Calculated properties

formula  case  functional  remark  avg. static dielectric constant κ  out-of-plane static dielectric constant  static dielectric constant along a  static permittivity εb  static dielectric constant along c
Ruddlesden-Popper Sr3Zr2O7  (001) film at 0% biaxial strain, space group Cmc21, the ideal Ruddlesden-Popper cell's axes a ≤ b, single domain at 0 K and fixed strain  GGA-PBEsol  not checked against measurements  28.1  19.2  32.6  32.6  19.2